Calculated properties

| compound | symmetry | system | method | remark | result |
|---|---|---|---|---|---|
| SrLa2S2F4 | I4/mmm | +0.5% biaxial strain in the (001) plane | AM05 | - | volume per atom 18 Å³/atom |
| Li2ZnPbO4 | I-42m | - | HSE06 | - | calculated smallest valence-to-conduction band gap at the same k-point 2.388 eV |
| CaMgAu2 | P4/mmm | - | OFR2 | - | volume per atom 20 Å³/atom |
| SrMgS2 | P4/mmm | - | PET-OMAD-S (machine-learned potential) | - | bulk modulus K 60 GPa |
| Ni5Sn | C2/m | - | r²SCAN | - | lowest ω_opt(Γ) (< 0 if imaginary) 112.8 cm-1 |
| CdIn2S2Se2 | C2 | - | r²SCAN | - | electron effective mass m* 0.18 mₑ |
| FrCsPb2F6 | Fm-3m | -0.8% biaxial strain parallel to (111) | PBEsol | - | lowest ω_opt(Γ) (< 0 if imaginary) -63.47 cm-1 |
| BaTiP2S8 | P-3 | +1.5% biaxial strain parallel to (0001) | r²SCAN | - | cell parameter a 6.054 Å; unit cell dimension c 8.560 Å; crystal density 3.077 g/cm3; average nearest-neighbor distance ⟨dNN⟩ 2.198 Å; d_min(Ba–first shell) 3.477 Å; distance from barium to the furthest atom in its first coordination sphere 3.506 Å |
| Rb3RhH6 | Fm-3m | -2.4% uniaxial strain along [110] | PBEsol+DMFT | - | largest lasting magnetic moment of any d shell in the paramagnetic regime 0.000 μB; largest instantaneous d-shell magnetic moment 1.054 μB |
| NaZnAsO4 | I-4 | under uniaxial strain of -2% in the [100] direction | SevenNet-l3i5 (machine-learned potential) | - | strain energy 0.703 meV atom⁻¹; σ (uniaxial, tension positive) -0.725 GPa |
| CdHg6S7 | R3m | - | HSE06 | - | volume per atom 26 Å³/atom |
| Ba2SH2 | P-3m1 | pressurized to 4.5 GPa | r²SCAN | - | volume change -9.843 % |
| KMg4SbBi2 | P4/mmm | under uniaxial strain of +0.8% in the [001] direction | PBEsol | without LO-TO splitting | maximum zone-center phonon frequency (no LO-TO splitting) 263 cm-1 |
| ordered LaTa0.5Nb1.5Ir2 | C222 | - | SCAN | doubtful: it includes the strain energy of another functional's geometry | ΔHf -0.7 eV atom⁻¹ |
| AgCuZn2 | P4/mmm | - | PBEsol | - | bulk modulus K 125 GPa |
| Cd2MgBeS2Se2 | Pm | - | r2SCAN+D3(BJ) | - | directionally averaged hole effective mass (harmonic mean) 0.512 mₑ |